Simulation summary

formula & case & functional & remark & result \\
\hline
Al₂O₃(0001) (α phase, clean surface) & C atom (bonded to N and 3 C; one of 2 alike) of intact adsorbed SiH2(NHtBu)2, coverage 0.73 × 10¹⁴ cm⁻² & r2SCAN ΔSCF on r2SCAN+rVV10 geometries & its lab check passed, but had no case like this; partly dissociated, with a bond stretched by over 18%; a bond of the surface opens & carbon 1s ionisation energy referred to the adsorbate-free surface's vacuum level after calibration against a single measured line 291.11 eV \\
amorphous SiO₂ surface with OH at an areal density of 4.1 nm⁻² & C atom (in C4H11OSi; bonded to 3 H and C) of the adsorbed product of the step O-H* + SiMe3(OEt) → O-SiMe2(OEt)* + CH4, coverage 0.69 × 10¹⁴ cm⁻² & HSE06 ΔSCF on r2SCAN+rVV10 geometries & its lab check passed, but had no case like this; one small patch, and a learned potential made the glass; the surface is metastable, as it has a lower form; the product may have lower forms & carbon 1s ionisation energy referred to the adsorbate-free surface's vacuum level after calibration against a single measured line 290.45 eV \\
amorphous HfO₂ surface with OH at an areal density of 6.7 nm⁻² & C atom (bonded to 3 H and Al; C-Al 1.96 Å) of intact adsorbed AlMe2Cl, coverage 0.84 × 10¹⁴ cm⁻² & r2SCAN ΔSCF on r2SCAN+rVV10 geometries & its lab check passed, but had no case like this; one small patch, and a learned potential made the glass & carbon 1s ionisation energy referred to the adsorbate-free surface's vacuum level after calibration against a single measured line 287.54 eV \\
0.25 ML O(hcp)/Ru(0001)-(2×2) & C atom (bonded to 2 H, C and Ru) of intact adsorbed RuCpEt(CO)2, coverage 0.99 × 10¹⁴ cm⁻² & PBEsol ΔSCF on r2SCAN+rVV10 geometries & its lab check passed, but had no case like this; at best metastable, as a reacted form is lower & C 1s binding energy (referenced to the Fermi level, calibrated to one measured line) 283.62 eV \\
pristine Ir(111) & C atom (bonded to 3 H and S) of intact adsorbed MeSH, coverage 0.98 × 10¹⁴ cm⁻² & RPBE ΔSCF on r2SCAN+rVV10 geometries & its lab check passed, but had no case like this & C 1s binding energy (referenced to the Fermi level, calibrated to one measured line) 284.82 eV \\
clean AlN(101̄0) slab & C atom (in C2H6N; bonded to 3 H and N; C-N 1.44 Å) of the adsorbed product of the step Hf(NMe2)4 → Hf(NMe2)3* + NMe2*, coverage 1.08 × 10¹⁴ cm⁻² & PBEsol ΔSCF on r2SCAN+rVV10 geometries & its lab check passed, but had no case like this; the product may have lower forms & carbon 1s ionisation energy referred to the adsorbate-free surface's vacuum level after calibration against a single measured line 290.40 eV \\
Mo(110), with half a layer of O in threefold hollows (2×1) & C atom (bonded to H, 2 C and Co; one of 5 alike) of intact adsorbed CoCp(CO)2, coverage 0.89 per nm² & RPBE ΔSCF on r2SCAN+rVV10 geometries & its lab check passed, but had no case like this & C 1s binding energy (referenced to the Fermi level, calibrated to one measured line) 284.35 eV \\
Si(100)-(2×1) with one OH and one H coadsorbed on each dimer in a non-alternating arrangement along the row & C atom (in C8H25N4Zr; bonded to 3 H and N; one of 8 alike) of reacted Zr(NMe2)4 (turned into C8H25N4Zr (with H from the slab, on O)), coverage 0.85 × 10¹⁴ cm⁻² & PBEsol ΔSCF on r2SCAN+rVV10 geometries & its lab check passed, but had no case like this; other products may be lower & carbon 1s ionisation energy referred to the adsorbate-free surface's vacuum level after calibration against a single measured line 290.08 eV \\
gaseous dimethylsilane (SiH2Me2) & C atom (bonded to 3 H and Si; one of 2 alike), isolated molecule & r2SCAN ΔSCF on r2SCAN+rVV10 geometries & - & vacuum-referenced C 1s core-level binding energy calibrated against one experimental peak 290.15 eV; C 1s core-level shift with respect to C bound to 4 H atoms in gaseous CH₄ -0.69 eV; C 1s BE shift, initial-state part (reference: C bonded to 4 H in gas-phase CH₄) 0.06 eV; final-state effect on the C 1s core-electron binding energy shift from C bonded to 4 H in gaseous CH₄ -0.75 eV \\
clean TiN(100) slab & C atom (bonded to O and Ru) of intact adsorbed tricarbonyl(2,3-dimethylbutadiene)ruthenium, coverage 0.86 × 10¹⁴ cm⁻² & PBEsol ΔSCF on r2SCAN+rVV10 geometries & its lab check passed, but had no case like this & C 1s binding energy (referenced to the Fermi level, calibrated to one measured line) 286.46 eV \\